At the SevenNet-l3i5 (machine-learned potential) level, an ordered InAs0.5Sb0.5(11-20) slab [P3m1, trigonal] (d_slab = 4.5 Å) shows a surface energy per unit area of 0.3 J/m².